| crystal | space group | theory | net magnetization [μ_B/atom] |
|---|---|---|---|
| CuMnHfSe4 (copper manganese hafnium selenide) | Imma, No. 74 | r2SCAN | 0.57 |